Computed values

## F on O's site in amorphous In-Ga-Zn oxide (In:Ga:Zn = 1:1:4), at an O site originally bonded to Zn at 1.99 Å, Zn at 2.03 Å, Zn at 2.04 Å, Zn at 2.09 Å
DD-PBE0 results
remark: a learned potential made the glass; not checked against measurements; one site in one model
transition level below conduction band (+1/-1): -0.36 eV